Simulation summary

According to the study of a defect (r2SCAN+rVV10, against HSE06's band edges), a Pd dopant on a Ga site (Pd_{Ga}) in delta-gallium selenide (#186) has a ΔEf of the defect at midgap under optimal growth conditions for its formation of 1.65 eV.

According to PET-MAD, on structures that it relaxed and DFT didn't, the (010) surface of Na2MnAs2 (Ibam) (remark: on (010), next to As, Mn and Na) has an energy barrier for dissociating gaseous N2 on the surface from a machine learning force field (MLFF), with structures optimised by the same model of 4.21 eV, a ΔE‡(N2* dissociation, MLIP//MLIP) of 4.27 eV, a transition-state energy for N2 dissociation (MLIP energies and geometries) of 4.207 eV and a N2 dissociation final-state energy EFS (adjacent fragments, ML potential energies and geometries) of 2.30 eV.